| crystal | symmetry | method | result |
|---|---|---|---|
| CaCo4As3 | P4/mmm | DFT-PBE | calculated bandgap energy 0.00 eV |
| Li2BO2F | Pmc2_1 | DFT (r2SCAN) | cell volume per atom 9.5 A^3/atom |
| ZrSeS | P3m1 | r2SCAN+rVV10 | total magnetic moment per atom 0.00 μB/atom |
| dolomite-type Mg0.5Cd0.5CO3 | - | DFT (r2SCAN) | D_calc 4.14 g cm⁻³; energy above the lowest-energy combination of other phases -6 meV atom⁻¹; cohesive energy 5.37 eV per atom |